lone Pt adatom at a step of Ir(100) whose edge runs along a close-packed row by transition-state theory on r2SCAN+rVV10 (remark: this method missed its lab check on barriers; the prefactor is assumed, and may be tenfold off) -> rate per path of descending the step by exchange (25 °C) 2.2e-15 s⁻¹, rate per path of descending the step by exchange (100 °C) 5.8e-10 s⁻¹, rate per path of descending the step by exchange (250 °C) 0.00087 s⁻¹, rate per path of descending the step by exchange (400 °C) 2.3 s⁻¹
lone Fe adatom at a step of Au(100) whose edge runs along a close-packed row by transition-state theory on PBEsol with r2SCAN+rVV10's prefactor (remark: the same calculation in r2SCAN+rVV10 missed its lab check on barriers; the prefactor is assumed, and may be tenfold off) -> rate per path of descending the step by exchange (25 °C) 2.8e+07 s⁻¹, rate per path of descending the step by exchange (100 °C) 3.2e+08 s⁻¹, rate per path of descending the step by exchange (250 °C) 5e+09 s⁻¹, rate per path of descending the step by exchange (400 °C) 2.3e+10 s⁻¹
single magnesium adatom at an A-type step, with its square microfacet, on Co(0001) by transition-state theory on RPBE (remark: the same calculation in r2SCAN+rVV10 missed its lab check on barriers; the prefactor is assumed, and may be tenfold off) -> rate per path of descending the step by exchange (25 °C) 0.018 s⁻¹, rate per path of descending the step by exchange (100 °C) 11 s⁻¹, rate per path of descending the step by exchange (250 °C) 17000 s⁻¹, rate per path of descending the step by exchange (400 °C) 960000 s⁻¹
lone Al adatom at a step of Rh(100) whose edge runs along a close-packed row by transition-state theory on r2SCAN+rVV10 with PBEsol's prefactor (remark: this method missed its lab check on barriers; the program warned about an electronic state; the slab's magnetism may be an artefact; the prefactor is assumed, and may be tenfold off) -> rate per path of descending the step by exchange (25 °C) 6.8e-06 s⁻¹, rate per path of descending the step by exchange (100 °C) 0.029 s⁻¹, rate per path of descending the step by exchange (250 °C) 390 s⁻¹, rate per path of descending the step by exchange (400 °C) 77000 s⁻¹
Fe/Cu(111) (single adatom, B step, triangular microfacet) by transition-state theory on RPBE with r2SCAN+rVV10's prefactor (remark: the same calculation in r2SCAN+rVV10 missed its lab check on barriers; the prefactor is assumed, and may be tenfold off; only a scale, as the barrier is under 3 kT) -> rate per path of descending the step by exchange (250 °C) 1.5e+11 s⁻¹, rate per path of descending the step by exchange (400 °C) 2.7e+11 s⁻¹
a single Cu adatom at an A step (with a square microfacet) of Re(0001) by transition-state theory on r2SCAN+rVV10 (remark: this method missed its lab check on barriers; the prefactor is assumed, and may be tenfold off) -> rate per path of descending the step by exchange (25 °C) 0.63 s⁻¹, rate per path of descending the step by exchange (100 °C) 210 s⁻¹, rate per path of descending the step by exchange (250 °C) 160000 s⁻¹, rate per path of descending the step by exchange (400 °C) 6.3e+06 s⁻¹
a single Rh adatom at a B step (with a triangular microfacet) of Pd(111) by transition-state theory on r2SCAN+rVV10 with PBEsol's prefactor (remark: this method missed its lab check on barriers; the adatom is metastable, as it's lower once it enters or rearranges the surface; the slab's magnetism may be an artefact; the prefactor is assumed, and may be tenfold off) -> rate per path of descending the step by exchange (25 °C) 7.9e+10 s⁻¹
Au/Al(111) (single adatom, B step, triangular microfacet) by transition-state theory on PBEsol with r2SCAN+rVV10's prefactor (remark: the same calculation in r2SCAN+rVV10 missed its lab check on barriers; the prefactor is assumed, and may be tenfold off; only a scale, as the barrier is under 3 kT) -> rate per path of descending the step by exchange (25 °C) 2.9e+11 s⁻¹, rate per path of descending the step by exchange (100 °C) 3.9e+11 s⁻¹, rate per path of descending the step by exchange (250 °C) 5.7e+11 s⁻¹, rate per path of descending the step by exchange (400 °C) 7e+11 s⁻¹
single tin adatom at an A-type step, with its square microfacet, on Hf(0001) by transition-state theory on PBEsol (remark: the same calculation in r2SCAN+rVV10 missed its lab check on barriers; the prefactor is assumed, and may be tenfold off) -> rate per path of descending the step by exchange (25 °C) 1.2e+08 s⁻¹, rate per path of descending the step by exchange (100 °C) 7.9e+08 s⁻¹, rate per path of descending the step by exchange (250 °C) 7.2e+09 s⁻¹, rate per path of descending the step by exchange (400 °C) 2.4e+10 s⁻¹
Ta/Ru(0001) (single adatom, B step, triangular microfacet) by transition-state theory on RPBE with PBEsol's prefactor (remark: the same calculation in r2SCAN+rVV10 missed its lab check on barriers; the prefactor is assumed, and may be tenfold off) -> rate per path of descending the step by exchange (25 °C) 12000 s⁻¹, rate per path of descending the step by exchange (100 °C) 550000 s⁻¹, rate per path of descending the step by exchange (250 °C) 4.2e+07 s⁻¹, rate per path of descending the step by exchange (400 °C) 4.7e+08 s⁻¹
single hafnium adatom at an A-type step, with its square microfacet, on Ti(0001) by transition-state theory on PBEsol (remark: the same calculation in r2SCAN+rVV10 missed its lab check on barriers; the program warned about an electronic state; the prefactor is assumed, and may be tenfold off) -> rate per path of descending the step by exchange (25 °C) 3800 s⁻¹, rate per path of descending the step by exchange (100 °C) 210000 s⁻¹, rate per path of descending the step by exchange (250 °C) 2.1e+07 s⁻¹, rate per path of descending the step by exchange (400 °C) 2.6e+08 s⁻¹
a single Ir adatom at a close-packed step of Pt(100) by transition-state theory on r2SCAN+rVV10 (remark: this method missed its lab check on barriers; the adatom is metastable, as it's lower once it enters or rearranges the surface; functionals disagree on its spin; the prefactor is assumed, and may be tenfold off) -> rate per path of descending the step by exchange (25 °C) 16000 s⁻¹, rate per path of descending the step by exchange (100 °C) 700000 s⁻¹, rate per path of descending the step by exchange (250 °C) 5.2e+07 s⁻¹, rate per path of descending the step by exchange (400 °C) 5.7e+08 s⁻¹